Simulation summary

MS2 run on rocksalt titanium nitride [Fm-3m] finished: density of states within about 0.2 eV of the Fermi energy = 0.406 states/eV per atom, average Fermi velocity = 7.385 10⁵ m/s
GGA-PBE run on MnP-type nickel monosilicide (001), 8.3 Å slab finished: density of states within about 0.2 eV of the Fermi energy = 0.476 states/eV per atom
GGA-PBE run on NiCu [C2/m], (110) surface, 7.2 Å film finished: density of states within about 0.2 eV of the Fermi energy = 1.206 states/eV per atom, spin polarization P close to the Fermi level = -66.36 %, highest spin magnetic moment among all atomic sites = 0.547 μB
GGA-PBEsol run on CoPd [C2/m], (001) surface, 17.5 Å film finished: density of states within about 0.2 eV of the Fermi energy = 1.195 states/eV per atom, spin polarization P close to the Fermi level = -77.50 %, highest spin magnetic moment among all atomic sites = 2.040 μB
GGA-PBE run on Mn3Zn2Al [P4/mmm], (110) surface, 3.9 Å film finished: density of states within about 0.2 eV of the Fermi energy = 0.878 states/eV per atom, spin polarization P close to the Fermi level = -55.99 %, highest spin magnetic moment among all atomic sites = 3.721 μB
GGA-PBE run on TiRe, (010) film, about 9 Å thick ({110} on the underlying cubic axes), with Nb for the outermost Ti finished: density of states within about 0.2 eV of the Fermi energy = 0.796 states/eV per atom
GGA-PBEsol run on RuNiGe4 [R-3m], (11-20) surface, 8.1 Å film finished: density of states within about 0.2 eV of the Fermi energy = 0.541 states/eV per atom
r2SCAN meta-GGA run on titanium disilicide, film with its surfaces parallel to the (001) planes, about 11 Å thick, with zirconium in place of the outermost titanium finished: density of states within about 0.2 eV of the Fermi energy = 0.428 states/eV per atom
r2SCAN meta-GGA run on TaNbN [P4/nmm] finished: density of states within about 0.2 eV of the Fermi energy = 0.533 states/eV per atom
WC run on FeNiB2 [P2_1/m] finished: density of states within about 0.2 eV of the Fermi energy = 0.385 states/eV per atom
GGA-PBE run on Pd, (311) film, about 10 Å thick, with Fe for the outermost Pd finished: density of states within about 0.2 eV of the Fermi energy = 1.083 states/eV per atom, spin polarization P close to the Fermi level = -47.42 %, highest spin magnetic moment among all atomic sites = 3.230 μB
DFT-LDA run on body-centered cubic strontium (001), 11.7 Å slab finished: density of states within about 0.2 eV of the Fermi energy = 1.541 states/eV per atom
MS2 run on niobium (001) [Im-3m], 9.8 Å slab finished: density of states within about 0.2 eV of the Fermi energy = 0.969 states/eV per atom
GGA-PBEsol run on ZnCdO2 [P4/mmm] finished: density of states within about 0.2 eV of the Fermi energy = 0.121 states/eV per atom
r2SCAN meta-GGA run on CoNi4Al5 (110) [P4/mmm], 6.0 Å slab finished: density of states within about 0.2 eV of the Fermi energy = 0.535 states/eV per atom
GGA-PBEsol run on PdNiGeSi [Pmc2_1] finished: density of states within about 0.2 eV of the Fermi energy = 0.264 states/eV per atom
rev-vdW-DF2 run on Ta2PdSe6 [C2/m], nanosheet, 1 monolayer finished: density of states within about 0.2 eV of the Fermi energy = 0.150 states/eV per atom
GGA-PBE run on Ta2V [Fmmm] finished: density of states within about 0.2 eV of the Fermi energy = 1.452 states/eV per atom, average Fermi velocity = 4.022 10⁵ m/s
AM05 run on PbCdTe2 [R-3m] finished: density of states within about 0.2 eV of the Fermi energy = 0.120 states/eV per atom
PBE+rVV10L run on LuReNiAl (110) [F-43m], 6.7 Å slab finished: density of states within about 0.2 eV of the Fermi energy = 0.993 states/eV per atom
DFT-LDA run on TiSnS4 [C2/m], nanosheet, 3-layer slab (remark: doubtful) finished: density of states within about 0.2 eV of the Fermi energy = 0.196 states/eV per atom
DFT-LDA run on L12 Fe3Ge (111), 4.2 Å slab finished: density of states within about 0.2 eV of the Fermi energy = 1.244 states/eV per atom, spin polarization P close to the Fermi level = -73.39 %, highest spin magnetic moment among all atomic sites = 2.533 μB
GGA-PBE run on TiNbO4 (100) [I-4m2], 7.8 Å slab finished: density of states within about 0.2 eV of the Fermi energy = 0.188 states/eV per atom
PW91 run on LiAu3, film with its surfaces parallel to the (111) planes, roughly 9 angstroms thick (remark: doubtful) finished: density of states within about 0.2 eV of the Fermi energy = 0.302 states/eV per atom
DFT-LDA run on TaMoSe2S2 [Cm] finished: density of states within about 0.2 eV of the Fermi energy = 0.509 states/eV per atom
r2SCAN meta-GGA run on WC-type molybdenum monocarbide (11-20), 10.1 Å slab finished: density of states within about 0.2 eV of the Fermi energy = 0.397 states/eV per atom
DFT-LDA run on Sc2In [P6_3/mmc] finished: density of states within about 0.2 eV of the Fermi energy = 1.373 states/eV per atom
r2SCAN meta-GGA run on Sr2CuO4 (001) [I4/mmm], 18.3 Å slab finished: density of states within about 0.2 eV of the Fermi energy = 0.408 states/eV per atom
GGA-PBEsol run on NiCu2 (100) [Immm], 3.7 Å slab (remark: doubtful) finished: density of states within about 0.2 eV of the Fermi energy = 0.914 states/eV per atom
PBE+D3(BJ) run on zirconium triselenide [P2_1/m] finished: density of states within about 0.2 eV of the Fermi energy = 0.097 states/eV per atom
DFT-LDA run on TiTaRu2 (110) [P4/mmm], 8.8 Å slab finished: density of states within about 0.2 eV of the Fermi energy = 0.730 states/eV per atom
DFT-LDA run on PdNiGe [P4/nmm] finished: density of states within about 0.2 eV of the Fermi energy = 0.178 states/eV per atom